First-principles data

formula, space group, theory, ΔHf [eV atom⁻¹]
Ba₄Pt₃Ge, Pmm2, r2SCAN, -0.80
ordered Mg₀.₇₅Zn₀.₂₅O, Cmmm, r2SCAN, -2.62
C₁₃H₁₀F₃N₃O₂, P-1, r2SCAN+rVV10, -0.32
CsCeAgS₃, Cmcm, r2SCAN+rVV10, -1.55